DFT results

Q: What does r2SCAN give for SnMg$_{2}$GeO$_{6}$ (space group R3)?
A: The lowest optical phonon at the zone centre (negative if imaginary) is 175.8 cm⁻¹.

Q: What does PBEsol give for AlYSc$_{2}$N$_{4}$ (space group P3m1) (remark: without LO-TO splitting)?
A: The highest zone-center phonon is 666 cm-1.

Task: estimate the OFR2 result for GaIn$_{2}$Zr$_{3}$ (space group P4/mmm).
Answer: volume 20.4 Å³/atom

Task: estimate the HSE06 result for Hg$_{3}$Cd$_{3}$Se$_{2}$Te$_{3}$S (space group Cm).
Answer: calculated band gap 0.60 eV